{"compound": "vanadium tin sulfide VSn₃S₈", "space_group": "P2/m", "system": "-0.8% uniaxial strain along [010]", "method": "PBE+D3(BJ)", "average volume per atom [Å³/atom]": 21}